Simulation summary

With r²SCAN, we obtain for La₄RhCu [P2₁/m] an average volume per atom of 29.8 A^3/atom. Calculations on CaAgZnAl [F4̄3m] with r²SCAN yield an average volume per atom of 19.1 A^3/atom. Calculations on ZnInCrS₄ [Imma] with r²SCAN yield an average volume per atom of 19.7 A^3/atom. With r2SCAN+rVV10, we obtain for Tl₂AgCu₂Br₆ [C2/m] an average volume per atom of 28.7 A^3/atom. With r²SCAN, we obtain for HgCr₄Se₈ [F4̄3m] an average volume per atom of 22.5 A^3/atom. With r²SCAN, we obtain for La₂Zn₂N₃ [C2/m] an average volume per atom of 15.2 A^3/atom. With r2SCAN+U, we obtain for EuCu(CO₃)₂ [C2/c] an average volume per atom of 11.2 A^3/atom. With r2SCAN+rVV10, we obtain for CdAt₂ [P3̄m1] an average volume per atom of 38.6 A^3/atom.